Calculations on an unsupported 1.05-nm-thick nanosheet with (110) faces, made of RhAl in Pm-3m, #221 (slab of 5 atomic layers, ordered N adlayer (8 atoms/nm²) on the top surface, 300 K, transport along [1-10]) with PBEsol on rescaled r²SCAN geometries (remark: not checked against measurements; functionals differ widely on its moments) yield a Sharvin conductance per unit width with E_F shifted by -0.2 eV of 7.16 G₀/nm, a Sharvin conductance per unit width with E_F shifted by -0.1 eV of 6.45 G₀/nm, a Sharvin conductance per unit width with E_F shifted by +0.1 eV of 4.90 G₀/nm and a Sharvin conductance per unit width with E_F shifted by +0.2 eV of 4.30 G₀/nm.
With HSE06 hybrid DFT, we obtain for a Si vacancy near the interface of SiO2 on Si0.75Ge0.25(001) strained to Si (0.6 Å into the Si0.75Ge0.25 from interface 2, at a site bonded to 2 O + 2 Si) (remark: one site in one model) a net spin moment, q = -1 of 1 μ_B, a smallest O-Si spacing across the vacancy for defect charge -1 of 1.64 Å and a Hirshfeld spin population of the most spin-polarized atom, Si, charge state -1 of 0.55 μ_B.
With ωB97M-V//r²SCAN+rVV10, we obtain for (cyclopentadienyl)tris(dimethylamido)hafnium adsorbed on amorphous Si3N4 with surface densities of 4.3 NH2 and 4.3 NH per nm² (A = 1.16 nm² per cell) (remark: not checked against measurements; a lower, reacted state exists; one patch of a glass that a learned potential made; the slab has a lower form) a non-dissociative adsorption energy (negative if bound) of -1.21 eV.
Calculations on a H–N defect pair (H_i–N_O) in zircon-type HfSiO4 (charge 0, atom: N with 1 H at 1.03 Å, 1 Si at 1.70 Å and 2 Hf at 2.17 to 2.29 Å, part of the defect) with r2SCAN meta-GGA yield a ground-state Bader charge of N of -1.79 e.